We ran r²SCAN+rVV10 on AgIn3P2Te2 (space group P-4m2) and found that its density ρ is 5.47 g/cm3, its formation energy with respect to competing phases is 25 meV per atom and its E_coh is 3.22 eV/atom. We ran r2SCAN on NiRh3 (space group I4/mmm) and found that its density ρ is 11.67 g/cm3, its formation energy with respect to competing phases is 16 meV per atom, its E_coh is 5.23 eV/atom and its DOS at the Fermi level is 1.05 per eV per atom. When V2InC (space group P63/mmc) is calculated with r2SCAN, the density ρ is 7.17 g/cm3, the formation energy with respect to competing phases is -4 meV per atom, the E_coh is 5.28 eV/atom and the DOS at the Fermi level is 0.60 per eV per atom. We ran r2SCAN on cubic NbRhSb (space group F-43m, #216) and found that its density ρ is 8.89 g/cm3, its formation energy with respect to competing phases is 160 meV per atom, its E_coh is 5.25 eV/atom and its DOS at the Fermi level is 0.63 per eV per atom.